Simulation summary

[revPBE] RuPtCu2Al8 [#5], +1% isotropic strain within the (001) plane: near-Fermi-level density of states (DOS, window half-width ≈ 0.4 eV) = 0.452 states/eV per atom
[PBEsol] NaCu2 [#227], lattice fixed to that of NaPt2: nearest-neighbor distance averaged over all atoms = 2.796 angstrom, average distance from the Cu site to its 6 nearest neighbors = 2.644 angstrom
[PBEsol] Nb2VN3 [#187], +3.6% isotropic strain within the (0001) plane: near-Fermi-level density of states (DOS, window half-width ≈ 0.4 eV) = 0.265 states/eV per atom, energy difference ΔE with respect to the unstrained lattice = 56.13 meV/atom, mean in-plane stress (negative in compression) = 23.82 GPa
[GFN1-xTB (tight binding)] InGa2As3 [#119], -0.8% isotropic strain within the (001) plane (remark: without LO-TO splitting): maximum zone-center phonon frequency (no LO-TO splitting) = 240 cm^-1